At the GGA-PBEsol level, Ag2SiSe3 (P21/c) shows a calculated direct band gap of 0.686 eV.